Computed values

Cs$_2$CoVS$_4$ [Fddd, No. 70] / r²SCAN+rVV10 / formation energy: -1.25 eV per atom
CaHg$_4$F$_{10}$ [I4/m, No. 87] / r²SCAN / shortest Ca–F distance: 2.36 Å / shortest Hg–F distance: 2.40 Å
Sr5LaMg6 [Immm] / r²SCAN / ρλ along the worst axis: 27.4 ×10⁻¹⁶ Ω m²
WOF$_4$ [I4, No. 79] / r²SCAN+rVV10 shifted to the HSE06 gap / n$_o$(589 nm): 1.71 / n (E ∥ c, λ = 589 nm): 1.86